| Formula | Space group | Case | Theory | Result |
|---|---|---|---|---|
| chalcopyrite CuGaS2 | - | (001)-plane biaxial strain: +1.5%, cell clamped out of plane | MS-PBEl | strain energy 3.377 meV/atom; ⟨σ_∥⟩ (tension positive) 2.396 GPa |
| CdZnTe2 | #160 | +6.75% shear, axes [1-100] and [0001] | DFT (r2SCAN) | strain energy 6.911 meV/atom; shear stress 1.024 GPa |